DD-RSH-CAM, with the vacuum from r²SCAN run on 15R-ZnS(10-17) slab (#160) finished: electron affinity χ calculated with DD-RSH-CAM = 3.04 eV, ionization energy (IE) calculated with the DD-RSH-CAM hybrid functional = 7.09 eV; vs experimental value: ZnS (phase not stated): electron affinity = 3.9 eV (300 K), ionisation energy = 7.5 eV (photothreshold)